At the at 1064 nm, r²SCAN carried to HSE06's gap by Miller's rule level, hexagonal Ca₂(NO₃)(OH)₃ in P6̄2m shows a maximum SHG coefficient d for parallel pump and harmonic polarizations at 1064 nm of 0.80 pm/V, a d_powder(1064 nm) of 0.55 pm/V, a d_eff²/n³ for phase-matched SHG at 1064 nm of 0.104 pm²/V² and an effective nonlinear optical coefficient at 1064 nm maximized over phase-matching directions of 0.69 pm/V.